Calculated properties

According to DFT-PBEsol, NbNi2 in I4/mmm has a DOS within ~0.2 eV of EF of 0.584 states/eV per atom, an avg. Fermi velocity vF of 3.404 10⁵ m/s, a G_VRH of 67.12 GPa, a Hill Young's modulus EH of 182.9 GPa, an elastic stiffness c11 of 264.1 GPa and an elastic stiffness c12 of 230.5 GPa.
At the DFT-PBEsol level, a (001) slab of Ta11Ru intermetallic in Immm, #71 (13.7 Å film) shows a DOS within ~0.2 eV of EF of 1.083 states/eV per atom.
At the DFT-HSE06 level, a (100) slab of scandium titanium platinum nitride (ScTi2PtN) in I4/mcm, #140 (11.4 Å film) shows a DOS within ~0.2 eV of EF of 0.263 states/eV per atom.
At the DFT-PBEsol level, the (001) surface of CaIrGaAl in C2/m (21.3 Å film) shows a DOS within ~0.2 eV of EF of 0.582 states/eV per atom.